When a zinc–indium defect pair (Zn_Si–In_Si) in Si (silicon) (charge 0, spin 1/2, about Cs symmetry, nucleus: In with 3 Si at 2.52 to 2.54 Å and 1 Zn at 2.89 Å, part of the defect, 3.94 Å from the atom with the most spin) is calculated with DD-PBE0 on HSE06 geometries (remark: the cell is far too small for this state), the net unpaired spin inside the atomic Voronoi polyhedron is 0.019 electrons.